Formula, System, Theory, DOS within ~0.2 eV of E_F [states/eV per atom]
A7 Sb, "(0001) slab, t_film = 18.4 Å", PBEsol, 0.117